formula, space group, case, method, remark, result
NbNi3, Pmmn, "(001) surface, 9.0 Å film", r²SCAN, -, surface energy 2.63 J/m²
La₆As₂SbBi₃, C2/m, -, BEEF-vdW, doubtful: it includes the strain energy of another functional's geometry, energy of formation -1.22 eV per atom
Y-Ir-Ag-In compound Y₃Ir₂AgIn₃, P-62m, -, GGA-PBEsol, -, bulk modulus 108 GPa
Y-Sc-Ag compound Y₂ScAg, P4/mmm, "(110) face, 9.9 Å slab", r²SCAN, -, surface energy 0.97 J/m²
HfZr₃TiN₅ (hafnium zirconium titanium nitride), I4mm, "fluorine atom occupying a nitrogen lattice site (F_{N}) (next to 4 Hf and 2 Zr), substitution level 1/25", GGA-PBEsol, -, density of states within about 0.4 eV of the Fermi level 0.373 states/eV per atom
NbOBr2, C2, "sheet, 2 layers", r2SCAN+D3(BJ), -, ionization potential 5.95 eV
Pd₂Te₃ (palladium telluride), R-3c, "iodine atom occupying a tellurium lattice site (I_{Te}), substitution level 1/18", PET-OMAD-S (machine-learned potential), -, substitution energy 0.10 eV
UCu₂P₂O₁₀, C2/m, -, PBEsol+SOC, -, "largest spin moment on one atom 0.601 μB; largest orbital moment on one atom, in size 0.044 μB"
Fe-Pt-Pd compound Fe₄PtPd₃, Pmma, "neutral iron vacancy (V_{Fe}) (site 2 of 2), 32-atom simulation cell, with respect to the elemental phases", GGA-PBEsol, -, defect formation energy 1.51 eV
Ba2FeO2F2, I4/mmm, -, HSE, -, net moment 0.57 μB per atom
NaSrBO3, P21/c, "neutral Na vacancy, 48-atom cell, from the pure elements", MACE-MPA-0 (machine-learned potential), -, defect formation energy 2.40 eV
Zr₂Ti₂VN₅ (zirconium titanium vanadium nitride), I4mm, -, r2SCAN+D3(BJ)-ATM, -, density of states within about 0.4 eV of the Fermi level 0.505 states/eV per atom
(100)-oriented CaHOF surface, Pmn2₁, 8.8 Å slab, GGA-PBEsol, -, ionization potential 5.42 eV
BaPd3O4, Pm-3n, -, PBEsol+DMFT, -, largest lasting moment of a d shell in the paramagnet 0.077 μB; largest instantaneous moment of a d shell 0.938 μB; mass enhancement of the quasiparticles 1.207
V-Co compound VCo₃, Pm-3m, "ruthenium atom occupying a vanadium lattice site (Ru_{V}), substitution level 1/8", rMS-RPBEl, -, density of states within about 0.4 eV of the Fermi level 0.930 states/eV per atom
HfNi₂Si₃ (hafnium nickel silicide), C2/m, "neutral hafnium self-interstitial (Hfᵢ), 48-atom simulation cell, with respect to the elemental phases", HSE, doubtful: it includes the strain energy of another functional's geometry, defect formation energy 3.78 eV
TaNbMoP₃ (tantalum niobium molybdenum phosphide), Amm2, "(010) face, 6.5 Å slab", r²SCAN, "doubtful: the cells may differ in a second way, such as a distortion that only some of them made, so their differences needn't come from the stated change", surface energy 2.36 J/m²
BaFeO₆I, P312, -, r²SCAN, not the ground state, net moment 0.56 μB per atom
magnesiocoulsonite (MgV₂O₄), -, "calcium atom occupying a vanadium lattice site (Ca_{V}), x_Ca = 12.5%", r²SCAN, "not the ground state; doubtful: the cells may differ in a second way, such as a distortion that only some of them made, so their differences needn't come from the stated change", density of states within about 0.4 eV of the Fermi level 0.291 states/eV per atom
HgZnSeTe, P3m1, -, MN12-SX, -, calculated gap between filled and empty levels 0.115 eV
SnGe (tin germanide), R3m, "antimony atom occupying a tin lattice site (Sb_{Sn}) (site 1 of 4), substitution level 1/16", r²SCAN, -, lattice constant a 4.349 Å; lattice constant c 42.62 Å; mean distance from the doped site to its 4 nearest neighbours 2.761 Å; change in volume per atom 1.012 %
VCr4Al, F-43m, "neutral V vacancy, 24-atom cell", MS0, -, density of states within about 0.4 eV of the Fermi level 0.751 states/eV per atom
strontium lanthanum gallate (SrLaGaO₄), I4mm, "(100) face, 5.8 Å slab", GGA-PBEsol, -, electron affinity 2.06 eV
Ta-Nb-Ru compound TaNb₃Ru, Cm, -, RPA@r2SCAN, -, energy of mixing from Nb4Ru and Ta4Ru in the R-3m structure 12.81 meV/atom
Ca3Ag2Zn, P4/mmm, "(110) surface, 7.7 Å film", HSE, doubtful: it includes the strain energy of another functional's geometry, surface energy 0.63 J/m²
Ca₃Pd₂Ga₃Ge (calcium palladium gallium germanide), P-62m, "(10-10) face, 18.8 Å slab", r²SCAN, -, work function 2.81 eV
rock-salt zirconium carbide, -, "boron atom occupying a carbon lattice site (B_{C}), substitution level 1/16", LDA, doubtful: it includes the strain energy of another functional's geometry, substitution energy 1.02 eV
lithium zinc germanate (Li₂ZnGeO₄), Pmn2₁, "(010) face, 11.0 Å slab", HISS, -, calculated smallest direct gap 6.111 eV
tantalum monoxide (TaO), Pm-3m, "(110) face, 9.9 Å slab", GGA-PBEsol, -, work function 3.54 eV
Ti-Co-Al compound TiCoAl, I4mm, -, HSE, -, density of states within about 0.4 eV of the Fermi level 0.608 states/eV per atom
InGa₃Al₂N₆ (indium gallium aluminum nitride), P31m, "oxygen atom occupying a nitrogen lattice site (O_{N}) (next to 1 Al and 3 Ga), substitution level 1/18", LDA, doubtful: it includes the strain energy of another functional's geometry, substitution energy -0.96 eV
L21 MnCo₂Sn, -, "lead atom occupying a manganese lattice site (Pb_{Mn}), substitution level 1/8", r²SCAN, -, density of states within about 0.4 eV of the Fermi level 0.509 states/eV per atom; spin polarisation near the Fermi level -3.41 %; net spin moment of the cell 39.27 μB; largest spin moment on one atom 3.585 μB